Computed values

Compound, Space group, Theory, Remark, Result
Bi2Se3/ZrNCl van der Waals heterostructure, -, r²SCAN+rVV10, -, binding energy between the layers 12.2 meV/Å^2; interlayer distance 3.38 angstrom; interface dipole 0.0582 eV
Bi2Te3/CdI2 van der Waals heterostructure, -, r²SCAN+rVV10 with HSE06 band edges, -, conduction band discontinuity ΔE_c (positive if higher in Bi2Te3) -1.44 eV
"fergusonite NdNbO4(22-1) with a fcc Ag(111) overlayer, fit 3", -, r²SCAN+rVV10, -, closest atomic contact across the interface 2.24 angstrom; interface dipole 0.339 eV
cubic ScAl3(111) with a tetragonal Sn(100) overlayer, -, r²SCAN+rVV10, -, separation work 1.67 J/m²; closest atomic contact across the interface 2.80 angstrom; contact potential V_c -0.132 eV
cubic Si(111) with an orthorhombic Ca2Ge(100) overlayer, -, r²SCAN+rVV10, -, closest atomic contact across the interface 2.57 angstrom
monoclinic Sb2AsS2(20-1)/orthorhombic BaTiO3(010), -, r²SCAN+rVV10 with HSE06 band edges, -, valence band discontinuity ΔE_v (positive if higher in Sb2AsS2) 2.99 eV; conduction band discontinuity ΔE_c (positive if higher in Sb2AsS2) 0.0815 eV
Hf contact on InGaP2(001), -, r²SCAN, -, interfacial energy -1.57 J/m²
Fm-3m Xe(111) on P-3m1 BaMg2Bi2(0001), -, r²SCAN+rVV10, -, separation work 0.151 J/m²; closest atomic contact across the interface 3.62 angstrom; interface dipole -0.309 eV
hexagonal SrAgP(10-14)/monoclinic SrBi2O4(100), -, r²SCAN+rVV10 with HSE06 band edges, -, valence band discontinuity ΔE_v (positive if higher in SrAgP) 2.98 eV; conduction band discontinuity ΔE_c (positive if higher in SrAgP) 0.394 eV
GeSe/HfNI van der Waals heterostructure, -, r²SCAN+rVV10 with HSE06 band edges, -, conduction band discontinuity ΔE_c (positive if higher in GeSe) 0.724 eV
I-42d ZnGeP2(101) on R-3m B6P(01-12), -, r²SCAN+rVV10, -, separation work 2.18 J/m²; closest atomic contact across the interface 1.93 angstrom; interface dipole -0.188 eV
F-43m ZnSe(110) on Fm-3m LaP(100), -, r²SCAN+rVV10 with HSE06 band edges, -, valence band discontinuity ΔE_v (positive if higher in ZnSe) -0.903 eV; conduction band discontinuity ΔE_c (positive if higher in ZnSe) 1.36 eV
Tl(0001)/N-terminated ε-Fe2N-structured Ta2N(−12−11), -, r²SCAN+rVV10, -, ideal work of separation (W_sep) 1.42 J/m²; W_adh (upper limit 2 × metal surface energy) 0.938 J/m²; contact angle (CA) 0 deg; interfacial distance 1.81 angstrom
monoclinic HfO2(10-1) with a cubic FeNi3(110) overlayer, -, r²SCAN+rVV10, -, closest atomic contact across the interface 1.80 angstrom; interface dipole 0.175 eV
ordered Nb5Sn1.5Ge1.5, Fmm2, r²SCAN, -, volume per atom 17.9 Å³ per atom
Pm-3m TmTl(110) on Im-3m Li(110), -, r²SCAN+rVV10, -, separation work 1.39 J/m²; closest atomic contact across the interface 2.75 angstrom; contact potential V_c 0.610 eV
cubic C(100) with a rock-salt LiF(100) overlayer, -, r²SCAN+rVV10, -, closest atomic contact across the interface 2.42 angstrom
hexagonal HfB2(11-20) with a 1T-PtTe2(0001) overlayer, -, r²SCAN+rVV10, -, separation work 1.53 J/m²; closest atomic contact across the interface 2.30 angstrom; contact potential V_c 0.0254 eV
Pm-3m ScAl3(100) on P21/m ZrSe3(001), -, r²SCAN+rVV10, -, closest atomic contact across the interface 2.63 angstrom; interface dipole -1.04 eV
rhombohedral RbLaO2(0001) with a hexagonal C(0001) overlayer, -, r²SCAN+rVV10 with HSE06 band edges, this method failed a lab check: a barrier's change between two metals on one substrate, Schottky barrier to the conduction band 4.01 eV; Schottky barrier to the valence band 0.733 eV
amorphous Nb0.6Ge0.4O2.3 in contact with 4H-SiC, -, r²SCAN, a learned potential made the glass, mass density of the insulator 3.28 g/cm3; ion-clamped dielectric constant of the insulator 3.04
Ti3Sn on amorphous SiO2, -, r²SCAN with HSE06 band edges, a learned potential made the glass; doubtful, Schottky barrier to the valence band 5.13 eV
"Fm-3m RbCl(100) on I-42d CuInS2(110), fit 2", -, r²SCAN+rVV10, -, separation work 0.287 J/m²; closest atomic contact across the interface 2.60 angstrom; interface dipole -1.59 eV
pyrite CoS2(100) with a fcc Ac(100) overlayer, -, r²SCAN+rVV10, -, separation work 2.88 J/m²; closest atomic contact across the interface 2.75 angstrom; contact potential V_c -2.02 eV